C₁₀H₆Cd₂Cl₄CuN₄O₄ in C2/c, #15 / r²SCAN+rVV10 / hole effective mass along a 0.71 mₑ / hole eff. mass (b direction) 1.9 mₑ
RbLuCdSe₃ in Cmcm, #63 / r²SCAN+rVV10 / hole effective mass along a 0.31 mₑ / hole eff. mass (c direction) 1.4 mₑ / hole eff. mass (b direction) 3.2 mₑ
KMn₂PdBr₈ in P-1, #2 / r²SCAN+U+rVV10 / hole effective mass mh* at 22° to the [111] axis 7.5 mₑ / hole effective mass mh* at 15° to the [11−1] axis 8.9 mₑ / hole effective mass mh* at 19° to the [1−11] axis 12 mₑ
Li₂NbOF₅ in C2, #5 / r2SCAN / hole effective mass along a 10 mₑ / hole eff. mass (b direction) 15 mₑ
ScVRh₂Sb₂ in Pmn2₁, #31 / r2SCAN / hole effective mass along a 0.52 mₑ / hole eff. mass (c direction) 0.92 mₑ
C₇H₁₃EuN₂O₁₂ in P-1, #2 / r²SCAN+rVV10 / hole mass 2° off the a-axis 22 mₑ
KCe(NH₂)₄ in C2/c, #15 / r2SCAN / hole eff. mass (c direction) 28 mₑ
RbWCl6 in C2/c / r²SCAN+U+rVV10 / hole effective mass along a 5.2 mₑ / hole eff. mass (b direction) 5.2 mₑ / out-of-plane hole effective mass (⊥ ab) 34 mₑ
La₂Fe₂O₅S₂ in C2/m, #12 / r2SCAN / hole eff. mass (b direction) 0.91 mₑ / hole effective mass along a 6.0 mₑ
Zn₂(SeO₃)F₂ in Pnma, #62 / r2SCAN / hole effective mass along a 2.8 mₑ / hole eff. mass (b direction) 4.1 mₑ / hole eff. mass (c direction) 22 mₑ
RbPbPS₄ in Pnma, #62 / r²SCAN+rVV10 / hole eff. mass (b direction) 2.0 mₑ / hole eff. mass (c direction) 5.9 mₑ / hole effective mass along a 20 mₑ
C₁₆H₁₁CdIN₂O in P-1, #2 / r²SCAN+rVV10 / hole effective mass mh* at 16° to the [1−11] axis 3.0 mₑ / hole effective mass mh* at 23° to the [1−1−1] axis 10 mₑ / hole effective mass mh* at 19° to the [110] axis 13 mₑ
Cs₂LiWF₆ in Pmmn, #59 / r²SCAN+U / hole eff. mass (b direction) 11 mₑ / hole effective mass along a 22 mₑ / hole eff. mass (c direction) 25 mₑ
chromium dichloride (CrCl₂) in Pnnm, #58 / r²SCAN+U / hole eff. mass (b direction) 3.4 mₑ / hole effective mass along a 5.7 mₑ / hole eff. mass (c direction) 12 mₑ
Tl₆Se₂S in C2/m, #12 / r²SCAN+rVV10 / effective hole mass along a direction tilted 19° from the normal to the a–b plane 0.76 mₑ / hole mass transverse to that direction 0.38 mₑ
ytterbium oxide chloride (YbOCl) in R-3m, #166 / r²SCAN+rVV10 / hole effective mass in the ab plane 4.8 mₑ / hole eff. mass (c direction) 2.6 mₑ
LuWO₄ in I4₁/a, #88 / r²SCAN+U / hole effective mass in the ab plane 4.1 mₑ / hole eff. mass (c direction) 2.1 mₑ
BaScF₅ in C2/c, #15 / r2SCAN / hole effective mass mh* at 22° to the [101] axis 8.0 mₑ / hole effective mass mh* at 9° to the [10−1] axis 32 mₑ
CaZrGeO5 in C2/c / r2SCAN / hole eff. mass (c direction) 0.47 mₑ / effective mass of holes normal to the (100) plane 27 mₑ / hole eff. mass (b direction) 36 mₑ
C₁₁H₁₂ClN in P2₁, #4 / r²SCAN+rVV10 / hole eff. mass (b direction) 2.3 mₑ / hole effective mass mh* at 21° to the [101] axis 9.7 mₑ / hole effective mass mh* at 14° to the [10−1] axis 12 mₑ
C12H20F2GeN2O2 in C2/c / r²SCAN+rVV10 / hole eff. mass (b direction) 4.3 mₑ / hole eff. mass (c direction) 4.7 mₑ
TlHCl₂ in I4/mcm, #140 / r²SCAN+rVV10 / hole effective mass in the ab plane 0.70 mₑ / hole eff. mass (c direction) 0.69 mₑ
Ir3Si5 in P21/c / r2SCAN / hole effective mass along a 1.0 mₑ / out-of-plane hole effective mass (⊥ ab) 1.4 mₑ / hole eff. mass (b direction) 3.4 mₑ
CsGaUS₄ in P2₁/m, #11 / r²SCAN+rVV10 / hole eff. mass (b direction) 7.5 mₑ
KNb(PO₄)₂ in C2/c, #15 / r2SCAN / hole mass 4° off the a-axis 12 mₑ / effective hole mass along a direction tilted 4° from the normal to the a–b plane 16 mₑ / hole eff. mass (b direction) 30 mₑ
Rb₄P₂O₇ in P6₃/mmc, #194 / r2SCAN / hole effective mass in the ab plane 3.5 mₑ
Na₃AuTe₂ in R-3c, #167 / r²SCAN+rVV10 / hole effective mass in the ab plane 1.2 mₑ / hole eff. mass (c direction) 0.68 mₑ
RbCdAsF₆ in P312, #149 / r2SCAN / hole effective mass in the ab plane 7.5 mₑ
CsHg₃Cl₇ in C2/m, #12 / r²SCAN+rVV10 / hole eff. mass (b direction) 1.3 mₑ / hole effective mass mh* at 16° to the [10−1] axis 2.7 mₑ / hole effective mass along [101] 4.6 mₑ
Ba(XeF2)5(AsF6)2 in Fmmm / r2SCAN / hole eff. mass (b direction) 2.4 mₑ / hole effective mass along a 2.5 mₑ
RbFe(SO₄)₂ in C2/m, #12 / r²SCAN+U / hole eff. mass (b direction) 5.0 mₑ / hole mass 16° off the a-axis 5.2 mₑ / effective hole mass along a direction tilted 16° from the normal to the a–b plane 22 mₑ
PbZnCo₂F₈ in P2/m, #10 / r²SCAN+U / hole mass 8° off the a-axis 2.2 mₑ / effective hole mass along a direction tilted 8° from the normal to the a–b plane 2.7 mₑ / hole eff. mass (b direction) 7.4 mₑ